crystal  case  method  remark  QCC C_Q for Zn-67 [MHz]  quadrupolar asymmetry
amorphous InGaZnO$_4$ cooled from the melt at 3 K/ps  Zn atom (bonded to 4 O; 3.70 Å from the defect) at an O vacancy holding two H (charge +2; as one H on metal and a hydroxyl; the missing O was bonded to 3 In and 1 Zn; nearest metals In at 2.1 Å, In at 2.1 Å, In at 2.6 Å, Zn at 2.7 Å and Ga at 3.2 Å)  r²SCAN  such values missed their lab check; a learned potential made the glass  18.4  0.68